Simulation summary

Formula; Space group; System; Method; DOS within ~0.4 eV of E_F [states/eV per atom]
ZrTiC2; R-3m; neutral Ti-on-Zr antisite, 28-atom cell; PBE; 0.167